Calculated properties

Formula & Case & Theory & Remark & Zr(film)–Ru(electrode) contacts per unit interface area [per nm²] & d$_{min}$(Zr_film–Ru_electrode) [Å] & ⟨d⟩ of Zr(film)–Ru(electrode) contacts [Å] & Hf(film)–Ru(electrode) contacts per unit interface area [per nm²] & d$_{min}$(Hf_film–Ru_electrode) [Å] & ⟨d⟩ of Hf(film)–Ru(electrode) contacts [Å] \\
\hline
a shorted capacitor of polar (Pca21) Hf0.5Zr0.5O2 (001) between RuAl(110) electrodes & 8 cation planes thick, ordered alloy, CsCl-type RuAl strained to fit the film, abrupt single-domain model, polarization counted from cubic fluorite, with 1/2 O added for each outermost cation at its top interface, polarized toward the top interface, at the interface that the polarization points away from & r2SCAN+rVV10 & not checked against measurements & 6.3 & 2.72 & 3.26 & 6.3 & 2.76 & 3.32 \\